## trigonal WSSe [P-3m1, #164]
rev-vdW-DF2 results
V/N: 19.3 Å^3/atom

## monoclinic ordered GaAs0.125P0.375Sb0.5 [C2, #5]
DFT (r2SCAN) results
orientationally averaged effective hole mass (harmonic average): 0.144 m_0

## rhombohedral CaGeSe2O8 [R-3m, #166]
SCAN results
orientationally averaged effective hole mass (harmonic average): 1.461 m_0

## orthorhombic CrPt3 [Pmmn, #59]
DFT-LDA results
remark: not the ground state
computed band gap: 0.00 eV